Simulation summary

Calculations on the reaction O-H* + Hf(NEtMe)4 → O-Hf(NEtMe)3* + HNEtMe (Hf(NEtMe)4 = tetrakis(ethylmethylamido)hafnium) at a full inhibitor layer of bis(dimethylamino)dimethylsilane (bound by SiMe2(NMe2)2 + H* → SiC4H12N* + C2H7N; 2.1 per nm²), less one molecule per cell, on OH-terminated amorphous SiO2 (4.1 OH nm⁻²) (1.45 nm² cell, gas at 10 Pa) with transition-state theory on HSE06-D3(BJ)//r2SCAN+rVV10 (remark: not checked against measurements; one patch of a glass that a learned potential made; the reference layer relaxed to a lower form; the slab has a lower form; with estimated vibrations) yield a log10 of the net rate per site in s⁻¹ at 150 °C, ignoring competing reactions of 4.0, a log10 of the net rate per site in s⁻¹ at 250 °C, ignoring competing reactions of 3.0 and a log10 of the net rate per site in s⁻¹ at 350 °C, ignoring competing reactions of 2.0.
Calculations on a freestanding 0.67 nm (110) film of cubic Rh [Fm-3m] (5 atomic layers, with 9.8 Cl atoms/nm² adsorbed in an ordered layer on the top face, 300 K, current along [001]) with r2SCAN (remark: not checked against measurements; magnetic here, unlike the bulk, perhaps spuriously; functionals differ widely on its moments; the adsorbed atoms are so close that they probably repel and overlap) yield a Sharvin conductance per width GSh/W at a Fermi-level offset of -0.2 eV of 11.3 G₀/nm, a Sharvin conductance per width GSh/W at a Fermi-level offset of -0.1 eV of 11.5 G₀/nm, a Sharvin conductance per width GSh/W at a Fermi-level offset of +0.1 eV of 11.9 G₀/nm and a Sharvin conductance per width GSh/W at a Fermi-level offset of +0.2 eV of 11.6 G₀/nm.
Calculations on the elementary step AlHCl* → AlH* + Cl* at the Al/Ir-terminated (110) surface of IrAl with r2SCAN+rVV10//rev-vdW-DF2 (remark: the same calculation in rev-vdW-DF2 missed its lab check; a bond is so stretched that an adsorbate may be little more than its pieces) yield an activation barrier relative to the adsorbed reactant of 1.27 eV.
With scalar-relativistic Hartree-Fock, we obtain for a pair of neutral Ne and Hf atoms in vacuum (lowest electronic state found, head-on collision, by centre-of-mass energy) (remark: not checked against measurements) a distance of closest approach at 1000 eV of 0.507 Å and a distance of closest approach at 3000 eV of 0.3475 Å.
With r2SCAN, we obtain for a Zn atom (bonded to 4 O at 1.92 to 2.04 Å) in reduced-density amorphous InGaZnO4 (ρ = 5.24 g cm⁻³) (defect-free, quenched sample 6) (remark: such values missed their lab check; a learned potential made the glass) a ⁶⁷Zn C_Q of -18.2 MHz and an asymmetry ηQ of the quadrupole coupling tensor of 0.86.
With PBE0-D3(BJ)//ωB97X-D3(BJ), we obtain for gaseous NiBr (name: nickel monobromide) (remark: not checked against measurements; the double hybrid and the other functionals disagree) a vertical EA of 1.39 eV.
With harmonic transition-state theory on RPBE//rev-vdW-DF2, we obtain for the reaction Ni(tmeda)Cl2* + H* → Ni(tmeda)Cl* + HCl* on Ni/Si-terminated NiSi(111) (tmeda: tetramethylethylenediamine) (remark: only an estimate, as no saddle converged; further bonds break past the saddle) a log10 of the forward rate coefficient in s⁻¹ per surface site at 200 °C, for unit coverages of the reactants of -1.3, a log10 of the forward rate coefficient in s⁻¹ per surface site at 300 °C, for unit coverages of the reactants of 1.2, a log10 of the forward rate coefficient in s⁻¹ per surface site at 400 °C, for unit coverages of the reactants of 2.9 and a log₁₀(k_−1/s⁻¹), reverse step, per site with θ = 1 for each reacting adsorbate, T = 300 °C of 1.0.
Calculations on the vapor-phase conversion of WCl6 and CH3 into WCl5 and CH3Cl by an abstraction mechanism with transition-state theory with Eckart tunneling on ωB97M-V//ωB97X-D3(BJ) (remark: not checked against measurements; overstated, as the saddle lies below the reactants; strong spin-orbit coupling is left out) yield a log10 P_rxn (per collision, T = 100 °C, high-pressure limit) of -2.5, a log10 P_rxn (per collision, T = 200 °C, high-pressure limit) of -2.4, a log10 P_rxn (per collision, T = 300 °C, high-pressure limit) of -2.4 and a log10 P_rxn (per collision, T = 400 °C, high-pressure limit) of -2.3.